Computed values

clinopyroxene MnGeO3(0 0 1) slab, 7.7 Å thin film by r²SCAN (remark: not the ground state) => ionization potential 5.06 eV
TaMo15 (Pm-3m), neutral Mo vacancy (site 3 of 4), 32-atom cell by HSE06 => density of states within about 0.4 eV of the Fermi level 0.469 states/eV per atom
Cu2MoCl6 (copper molybdenum chloride) (R-3, rhombohedral), isolated sheet, number of layers: 1 by PBEsol+DMFT => largest lasting moment of a d shell in the paramagnet 2.229 μB, largest instantaneous moment of a d shell 2.628 μB
Hf-Zr-In-Al compound HfZrInAl (P4mm, tetragonal) by r²SCAN => density of states within about 0.4 eV of the Fermi level 0.624 states/eV per atom
In2Al3P3Sb2(11-20) slab (R3m, rhombohedral), 8.3 Å thin film by HSE06 => electron affinity 3.84 eV
W-Ag compound W5Ag2 (C2/m, monoclinic), (1 1 0)-oriented surface, 13.1 Å thin film by r²SCAN => density of states within about 0.2 eV of the Fermi level 0.621 states/eV per atom
La5B2N4O2 (P-1, triclinic), substitutional Cl impurity at the O site, 1/4 substitution by SevenNet-0 (machine-learned potential) => substitution energy 2.54 eV
W2IrPt (P4/mmm) by PET-OMat-S (machine-learned potential) (remark: without LO-TO splitting) => top optical phonon 188 cm⁻¹
Ca-Mg-Ag-Ga compound CaMgAgGa (F-43m, cubic) by GGA-PBEsol => elastic constant C44 31.67 GPa, Poisson's ratio (Hill average) 0.315, longitudinal speed of sound in a polycrystal 4.071 km/s, transverse speed of sound in a polycrystal 2.115 km/s, elastic Debye temperature 257.0 K
InAl5N3As3 (Cm), neutral As vacancy (site 1 of 3), 36-atom cell, from the pure elements by GGA-PBEsol => defect formation energy 1.41 eV
CuGeO3, isolated sheet by HSE06 => calculated widest gap near the Fermi level 3.557 eV, calculated gap between filled and empty levels 3.557 eV, largest spin moment on one atom 0.758 μB
A15 V3Al, substitutional Mo impurity at the Al site, 1/8 substitution by r²SCAN => substitution energy 0.41 eV
Ca2Mg3Au2Ga (Cm) by SOGGA (remark: doubtful: it includes the strain energy of another functional's geometry) => energy of formation -0.49 eV per atom
KNa2BiBr6 (potassium sodium bismuth bromide) (R3, rhombohedral), substitutional Li impurity at the Na site (site 2 of 2), 1/6 substitution by HSE06 => substitution energy 0.24 eV
La-Pd-Al compound La2Pd6Al (P-3m1, trigonal), (10-10)-oriented surface, 9.9 Å thin film by HSE06 => calculated band gap 0.00 eV
Y-Ni-Zn compound YNi2Zn4 (P4_2/mnm, tetragonal), (0 0 1)-oriented surface, 8.0 Å thin film by GGA-PBEsol => work function 4.32 eV